DFT results

1. trigonal Mo4S5Se3 (#156), +1% biaxial strain in the (0001) plane: GFN1-xTB (tight binding) (remark: doubtful: it relaxed to a cell whose proportions differ from the given one's by over 8%) mh* (harmonic average over directions) 1.607 m_0, strain energy 2.017 meV per atom, average in-plane stress (tensile positive) 1.699 GPa
2. hexagonal Pd4GeSn (#187), at 7.5 GPa: DFT (PBEsol) cell volume per atom 15.0 Å^3/atom
3. Mo2GeC (P3m1): DFT (LDA) cell volume per atom 14.4 Å^3/atom
4. orthorhombic Pd5Pt4Fe2Mn (#47): DFT (PBEsol) density 14.40 g cm⁻³, mean NN distance 2.703 Å, lattice parameter a 3.840 Å, lattice parameter b 3.840 Å, unit-cell edge length c 11.57 Å, ⟨d⟩ from the Pd site to its 12 NNs 2.719 Å